Simulation summary

initially clean Al(111) surface with O at a coverage of 21.8 × 10¹⁴ cm⁻², recoil ejection of AlO from the surface, single trajectory, E_recoil = 15.28 eV, whole-group kick of AlO (shared ligands counted) outward along the normal, 4 Al-Al + 3 Al-O + 2 O-Al anchoring bonds, Al depth 0.66 Å below the highest atom, 0.83 nm² cell at 0 K; r2SCAN molecular dynamics; AlO restoring force (t = 6.63 fs): 4.51 eV/Å; AlO restoring force (t = 13.69 fs): 4.48 eV/Å; AlO restoring force (t = 20.09 fs): 5.17 eV/Å; AlO restoring force (t = 28.7 fs): 4.81 eV/Å; AlO restoring force (t = 39.49 fs): 3.47 eV/Å; AlO restoring force (t = 50.92 fs): 2.14 eV/Å